When the He–Mg pair (neutral atoms, isolated) (different orbitals for different spins, lowest state found) is calculated with scalar-relativistic ωB97M-V (remark: unlike r2SCAN's), the net number of unpaired spins (0.1 Å apart) is 0.00, the net number of unpaired spins (0.125 Å apart) is 0.00, the net number of unpaired spins (0.15 Å apart) is 0.00, the net number of unpaired spins (0.2 Å apart) is 0.00, the net number of unpaired spins (0.4 Å apart) is 0.00 and the net number of unpaired spins (0.45 Å apart) is 0.00. We ran PBE0-D3(BJ) on r²SCAN+rVV10 geometries on the reaction Si-C + NH3 → Si-NH2 + H-C of one molecule with one Si-C bond in hydrogenated amorphous silicon carbon nitride (SiCN:H) with 21 at.% H (model composition Si46N32C26H28) (at one 1.92 Å bond picked for a low transition state, with the attacked Si bonded to 1 H, 1 N and 2 C, and the leaving C to 1 H and 3 Si at angles of 97°, 112° and 133° to the bond) (remark: barely checked against measurements; the glass is a bond-switching model; this glass's gap and easiest reactions may be those of defects; probably about 0.2 eV too low, to judge by coupled cluster on molecules) and found that its transition-state energy (relative to the free gas and the empty glass) is 0.39 eV and its activation barrier (from the molecule's lowest state beside the bond) is 0.97 eV. When a free-standing (110) slab, 4.02 nm thick, of cubic Al1 Ir1 [Pm-3m, #221] (conduction along [1-10] at 300 K, 19 atomic planes thick) is calculated with DFT (r2SCAN) (remark: not checked against measurements), the ballistic conductance per width is 13.5 G₀/nm, the ballistic conductance per cross-sectional area is 0.261 ×10¹⁵ S/m², the ratio to the bulk's ballistic conductance per area is 0.852 and the ratio to the bulk's conductivity (at the same constant relaxation time) is 0.653. When an interstitial Na atom in monoclinic Al7 B1 N8 [Cm, #8] (alloy with ordered site occupancies) is calculated with r²SCAN with HSE06 band edges (remark: a lower state may be missing; the carriers may be the host's own; such peaks were too low in GaN), the emission peak if radiative (hole capture at charge 0) is 2.39 eV.